amorphous Al44B31Ca17Si8 oxide by r2SCAN+rVV10 (remark: a learned potential made the glass) -> longitudinal speed of sound 6.28 km/s, transverse speed of sound 3.38 km/s